DFT results

4H-SiC, Co_Si defect, on the hexagonal site of Si, net spin 0 μB at charge +1 and 1 μB at charge 0; HSE06 hybrid DFT; transition level above valence band (+1/0) 0.83 eV; transition level below conduction band (+1/0) 2.31 eV
methylated amorphous SiO2 (a model of SiOCH), with 2.8 Si-CH3 and 1.4 OH per nm², reaction OH* + HCOOH → O2CH* + H2O, 1.45 nm² cell; r2SCAN+rVV10 (remark: not checked against measurements; one patch of a glass that a learned potential made; the slab may have a lower form); reaction energy (from the separated reactants to the adsorbed products) -0.32 eV; reaction energy (from the separated reactants to the separated products) 0.07 eV; desorption energy of the gaseous product 0.39 eV
amorphous Si₃N₄ film surface with NH₂ and NH site densities of 4.3 and 4.3 nm⁻², respectively, reaction [C5H7O2]* + Ru(EtCp)2 → EtCp* + [C5H7O2]Ru(EtCp) (Ru(EtCp)2 = bis(ethylcyclopentadienyl)ruthenium) at a full inhibitor layer of acetylacetone (enol) (bound by Hacac + NH2* → C5H7O2* + NH3; 3.4 per nm²), 1.16 nm² cell; optB88-vdW//r2SCAN+rVV10 (remark: not checked against measurements; from a constrained structure, not a true saddle; its edge-sharing tetrahedra may be unusually reactive; one patch of a glass that a learned potential made; the slab has a lower form); transition-state energy (relative to the separated reactants) 6.60 eV; activation barrier (from the adsorbed state) 7.56 eV
zinc-blende GeSi (space group F-43m), Re on Si's site, ordered model, charge -1, no free-carrier scattering, 1e20 defects/cm³; PBEsol (partly with r2SCAN force constants) + T-matrix and Boltzmann transport (remark: the same calculation in r2SCAN missed its lab check on dopants that give free carriers; the real, disordered material conducts heat much less well); lattice thermal conductivity at 300 K (free paths limited by boundaries to 20 nm) 6.99 W/(m K); lattice thermal conductivity at 300 K (free paths limited by boundaries to 100 nm) 13.3 W/(m K); lattice thermal conductivity at 300 K (free paths limited by boundaries to 1000 nm) 21.0 W/(m K)
Cu (space group Fm3̄m, cubic), kink in the A-type step on the (111) surface, unreconstructed, from the vicinal (9 7 13) surface with kinks 6.3 Å apart and terraces 8.5 Å wide; DFT (PBEsol); lowering of the kink energy by relaxation 22 meV; number of missing neighbours per kink (within 3.03 Å, beyond the straight step's) 1
amorphous In-Ga-Zn oxide (In:Ga:Zn = 3:1:1), Ga atom (bonded to 5 O at 1.81 to 2.02 Å), defect-free, quenched sample 1; r2SCAN with semicore states (remark: such values missed their lab check; a learned potential made the glass); quadrupole coupling C_Q of ⁷¹Ga 13.8 MHz
bilayer of a-HfO₂ on top of a-Al₂O₃, O atom (bonded to 3 Hf at 2.04 to 2.36 Å; 4.7 Å from the defect's centre; 3.3 Å into the amorphous HfO2 from the interface) at an O vacancy (charge 0; 4.1 Å into the amorphous HfO2 from the interface) in a stack; HSE06 ΔSCF (remark: atoms' shifts narrowly missed their lab check; one small model of the interface); core-level O 1s binding-energy shift (relative to the mean line inside the amorphous HfO2 without the defect) -0.38 eV
C-for-Si substitution at the (101) twin interface in TiSi₂ with the C54 structure, one solute atom per 0.80 nm², with a the shortest axis and c the longest; r2SCAN meta-GGA (remark: not checked against measurements; the solute relaxes over 1 Å off that site); segregation energy from a substitutional site in bulk TiSi2 (negative if bound) (most stable site) -1.58 eV
amorphous InGaO_x (In/Ga = 1/1), O atom (neighbours Ga at 1.95 Å (which has 5 O), In at 2.03 Å (3 O), In at 2.17 Å (5 O); 2.75 Å from the defect) at an O vacancy (charge +1; the missing O was bonded to 1 In and 2 Ga; nearest metals In at 1.5 Å, Ga at 1.8 Å, Ga at 3.5 Å, Ga at 3.5 Å and In at 3.5 Å); LAK on r2SCAN geometries (remark: a learned potential made the glass; this form is never the stable one in HSE06); net s spin on the atom (in its PAW sphere) 0.004 electrons; net p spin on the atom (in its PAW sphere) 0.057 electrons
a single Ag adatom on Ru(0001); RPBE (remark: the same calculation in r2SCAN+rVV10 missed its lab check on barriers); hopping diffusion barrier in the easiest direction 0.055 eV
amorphous Ir80P20, melt-quenched; LDA on PBEsol geometries (remark: a learned potential made the glass); density of states at the Fermi level 0.82 states/(eV atom)
antipolar Pbca phase of Hf₀.₅Zr₀.₅O₂, clamped to the polar phase's (111) plane at -2% biaxial strain, in its own lowest orientation, one quasi-random Hf16Zr16O64 cell; DFT (PBEsol) (remark: not checked against measurements); energy relative to the polar Pca21 film -19.7 meV per formula unit
coherent, periodic (111) multilayer of perovskite-phase SrTiO₃ and LaAlO₃, 2 and 2 cation planes in turn, stress-free, space group P1, pseudocubic axes a ≤ b ≤ c; DFT-LDA (remark: not checked against measurements; functionals give different space groups; omits the quantum motion that keeps real SrTiO3 non-polar); mean polar displacement of Ti along a 0.030 Å; mean polar displacement of Ti along b 0.032 Å; mean polar displacement of Ti along c 0.028 Å
Al/Ir-terminated IrAl(110): Al(Me-amd)Cl₂* -> AlCl₂* + Me-amd*, Me-amd: N,N'-dimethylacetamidinate; optB88-vdW//rev-vdW-DF2 (remark: the same calculation in rev-vdW-DF2 missed its lab check; the top lies below the separated reactants or products); activation barrier from the adsorbed reactant 0.15 eV; energy of the transition state relative to the gas-phase reactant -2.00 eV
regular As-As bond with added 2 H near the interface of Al2O3 on As-terminated In0.5Ga0.5As(001), 1.2 Å into the In0.5Ga0.5As from interface 1, the upper As-terminated (001) face of In0.5Ga0.5As against Al2O3; r2SCAN meta-GGA (remark: one site in one model; this method missed its lab check); As-H bond length (charge state +2) 1.516 Å; harmonic As-H stretch wavenumber (charge state +2) 2141 cm-1; anharmonic As-H stretch wavenumber (charge state +2) 2058 cm-1; harmonic As-D stretch wavenumber (charge state +2) 1525 cm-1; anharmonic As-D stretch wavenumber (charge state +2) 1482 cm-1
wurtzite AlN with Si on 4.17% of the cation sites and C on 4.17% of the anion sites, stress-free, one quasi-random Al46Si2C2N46 cell; HSE06 hybrid DFT; longitudinal sound speed along c at open circuit 11.18 km/s